First-principles data

TiO2:Ge (rutile, 1 Ge_Ti in 16 f.u.), at equilibrium lattice parameters
functional: HSE06 on r2SCAN+rVV10 geometries
remark: not checked against measurements
E_form from 0.937 rutile-type TiO2 + 0.063 rutile-type GeO2: 10.9 meV per formula unit